the reaction N2H4* → NH2NH* + H* on Mo(110) precovered with 6.2 Br per nm², 1.12 nm² cell / harmonic transition-state theory on rev-vdW-DF2 (remark: this method missed its lab check on clean surfaces' barriers; any barrier to entering the layer is left out) / log10 of the reactive uptake coefficient at 300 °C, excluding site blocking by the layer: 0.0